DFT results

ScZrCN (R3m) / r²SCAN / net magnetic moment 0.0 μB per atom
Mg2Tl (P-62m) / r²SCAN / net magnetic moment 0.0 μB per atom
ZrAuIn2 (P4/mmm) / r²SCAN / net magnetic moment 0.0 μB per atom
NaSi2BO6 (P1) / r²SCAN / net magnetic moment 0.0 μB per atom